Computed values

With rev-vdW-DF2, we obtain for the iridium (100) surface with adsorbed CH3O (1.19 nm² cell) a ΔE_f per adsorbate at θ = 0.8 nm⁻² (ref. CH4(g), H2O(g), H2(g)) of 0.59 eV, a ΔE_f per adsorbate at θ = 2.5 nm⁻² (ref. CH4(g), H2O(g), H2(g)) of 0.59 eV, a ΔE_f per adsorbate at θ = 4.2 nm⁻² (ref. CH4(g), H2O(g), H2(g)) of 0.64 eV, a ΔE_f per adsorbate at θ = 5.0 nm⁻² (ref. CH4(g), H2O(g), H2(g)) of 0.66 eV, a ΔE_f per adsorbate at θ = 6.7 nm⁻² (ref. CH4(g), H2O(g), H2(g)) of 0.69 eV and a ΔE_f per adsorbate at θ = 7.6 nm⁻² (ref. CH4(g), H2O(g), H2(g)) of 0.82 eV.

With RPBE//rev-vdW-DF2, we obtain for Al/Ru-terminated RuAl(110) with an adlayer of Ru atoms (1.01 nm² cell) (remark: not checked against measurements; lies above a mixture of thinner and denser layers in rev-vdW-DF2) a mean formation energy per adsorbate at 3.9 per nm², against Ru(s) of 0.95 eV, a mean formation energy per adsorbate at 9.9 per nm², against Ru(s) of 0.65 eV, a mean formation energy per adsorbate at 11.8 per nm², against Ru(s) of 0.56 eV and a mean formation energy per adsorbate at 13.8 per nm², against Ru(s) of 0.49 eV.

Calculations on a layer of adsorbed methylcyclopentadienyl on Rh(100) (1.16 nm² cell) with r2SCAN+rVV10//rev-vdW-DF2 (remark: not checked against measurements) yield an E_form per adsorbate (mean, 0.9 nm⁻², reference states CH4(g), H2(g)) of 4.04 eV, an E_form per adsorbate (mean, 1.7 nm⁻², reference states CH4(g), H2(g)) of 4.11 eV, an E_form per adsorbate (mean, 2.6 nm⁻², reference states CH4(g), H2(g)) of 4.33 eV and an E_form per adsorbate (mean, 3.4 nm⁻², reference states CH4(g), H2(g)) of 4.74 eV.